HSE06 gives oxygen vacancy near the a-SiO2/a-InGaZnO4 interface (z = 2.2 Å into amorphous InGaZnO4, with z = 0 at interface 2) (remark: one site in one model; one charge is only metastable; the glass itself may hold the carrier; includes a wider rearrangement of the stack; an unsure charge correction; a lower structure may be missing; this method missed its lab check) a (+2/+1) charge transition level above the VBM of amorphous InGaZnO4 of 3.51 eV and a (+2/0) charge transition level above the VBM of amorphous InGaZnO4 of 2.80 eV.
HSE06 gives interstitial O near the interface of amorphous HfO2 on amorphous InGaZnO4 (0.7 Å into the amorphous InGaZnO4 from interface 1, bonded to 1 In + 1 O at charge +1, bonded to 1 Ga + 1 In + 1 Zn at charge -2) (remark: one site in one model; the glass itself may hold the carrier; includes a wider rearrangement of the stack; the defect moves or rebonds away from this site; not converged with the cell's size; its depth differs with its charge; this method missed its lab check) a (0/-2) charge transition level above the VBM of amorphous InGaZnO4 of 2.36 eV, an energy from the 0/-2 transition level up to the amorphous InGaZnO4 CBM of 0.26 eV, a (0/-2) charge transition level above the VBM of amorphous HfO2 of 2.10 eV and an energy from the 0/-2 transition level up to the amorphous HfO2 CBM of 3.45 eV.
TASK gives Mo on Al's site near the interface of amorphous Al2O3 on amorphous InGaZnO4 (0.6 Å into the amorphous Al2O3 from interface 2, at a site bonded to 4 O) (remark: one site in one model; includes a wider rearrangement of the stack; not converged with the cell's size; an unsure charge correction; the same calculation in HSE06 missed its lab check) a (+3/+2) charge transition level above the VBM of amorphous InGaZnO4 of 2.09 eV.